delafossite AgAlO2 in R-3m, Cu_{Al}, sublattice concentration 1/7 by PBEsol+SOC -> total magnetization of the cell 1.996 μB, maximum atom-resolved spin moment 0.832 μB, maximum magnitude of the site-projected orbital moment 0.071 μB
Pb7Ga2 in P-31m by r2SCAN meta-GGA -> calculated density 10.14 g/cm3, average nearest-neighbour interatomic distance 3.345 Å, cell parameter a 5.980 Å, c-axis length 8.404 Å, mean separation ⟨d⟩ between gallium and its 12 closest neighbors 3.397 Å
Ti3Bi in I4/mcm, (101) surface plane, 11.8 Å slab by r2SCAN meta-GGA -> surface energy per unit area 1.4 J m-2
ordered BeZn0.75Cd0.25S0.5Te1.5 in Fmm2 by HSE06 hybrid DFT -> atomic volume 24 A^3/atom